InGaZnO₄ with an amorphous structure, O atom (neighbours Zn at 1.90 Å (which has 4 O), Zn at 2.01 Å (4 O), In at 2.09 Å (5 O), In at 2.12 Å (6 O); 3.67 Å from the defect) at an O vacancy holding one H (charge +1; as H on metal; the missing O was bonded to 2 Ga and 2 Zn; nearest metals Zn at 1.7 Å, Ga at 1.7 Å, Ga at 2.3 Å, Zn at 2.6 Å and Zn at 3.6 Å) by HSE06 ΔSCF on r2SCAN geometries (remark: not checked against measurements; a learned potential made the glass; without the cell's charged background, about 0.2 eV higher per unit of positive charge) => O 1s core-level shift (CLS) from the mean O binding energy in the pristine film -0.26 eV